Computed values

V_As near the Al<sub>2</sub>O<sub>3</sub>/InAs(001) interface (In-terminated InAs) (2.0 Å into InAs from interface 1 (cation-terminated top (001) face of InAs, in contact with Al<sub>2</sub>O<sub>3</sub>)) was studied in r2SCAN meta-GGA (remark: one site in one model; one charge is only metastable; includes a wider rearrangement of the stack; the defect moves or rebonds away from this site; the same calculation in HSE06 missed its lab check), where its transition level above valence band of InAs (0/-1) equals 0.73 eV, its transition level above valence band of InAs (-1/-2) equals 1.58 eV and its transition level above valence band of InAs (-1/-3) equals 1.24 eV.
Within HISS, an In vacancy near the HfO<sub>2</sub>/InAs(001) interface with In termination (6.7 Å into the InAs from interface 2, the lower cation-terminated (001) face of InAs against HfO2, at a site bonded to 4 As) (remark: one site in one model; the defect moves or rebonds away from this site; the same calculation in HSE06 missed its lab check) is found to have a transition level above valence band of InAs (+3/+1) of 0.34 eV.